Computed values

According to PBEsol on r2SCAN geometries, an extra Cu atom in amorphous Ge2As3Se5 (charge 0, mean over cells) (remark: not checked against measurements; a learned potential made the glass; charge or spin leaves the guest in some cells; the guest binds to a flaw of the glass in some cells) has a migration barrier over 10 Å from the lowest-energy site of 0.93 eV. At the r2SCAN level, an extra Ru atom in amorphous MgSiO3 (charge +1, mean over cells) (remark: not checked against measurements; a learned potential made the glass; a lower path may be missing) shows a migration barrier over 10 Å from the lowest-energy site of 2.12 eV. At the r2SCAN+rVV10 on r2SCAN geometries level, one extra Zn atom in amorphous SiC:H containing 42% H (total charge 0, sample mean over the set of cells) (remark: not checked against measurements; the glass is a bond-switching model) shows a migration barrier over 10 Å from the lowest-energy site of 2.24 eV. At the HSE06 on r2SCAN geometries level, interstitially incorporated Al in amorphous Zr2Al2O7 (total charge +3, sample mean over the set of cells) (remark: not checked against measurements; a learned potential made the glass) shows a migration barrier over 10 Å from the lowest-energy site of 3.48 eV. According to PBEsol on r2SCAN geometries, a single In impurity atom in a borosilicate glass of composition four B to 15 Si (total charge +1, sample mean over the set of cells) (remark: not checked against measurements; the glass is a bond-switching model) has a migration barrier over 10 Å from the lowest-energy site of 0.69 eV. At the PBEsol on r2SCAN geometries level, an extra La atom in organosilicate glass (SiCOH) with one methyl group to three Si (charge +1, mean over cells) (remark: not checked against measurements; the glass is a bond-switching model; a lower path may be missing) shows a migration barrier over 10 Å from the lowest-energy site of 2.92 eV. At the DD-PBE0 on r2SCAN geometries level, interstitially incorporated Co in amorphous Si3N4 (total charge 0, sample mean over the set of cells) (remark: not checked against measurements; a learned potential made the glass; charge or spin leaves the guest in some cells; the guest binds to a flaw of the glass in some cells; an electronic state is unsure; a lower path may be missing) shows a migration barrier over 10 Å from the lowest-energy site of 2.76 eV. According to HSE06 on r2SCAN geometries, interstitially incorporated K in amorphous ZrO2 (total charge +1, sample mean over the set of cells) (remark: not checked against measurements; a learned potential made the glass; a lower path may be missing) has a migration barrier over 10 Å from the lowest-energy site of 3.63 eV.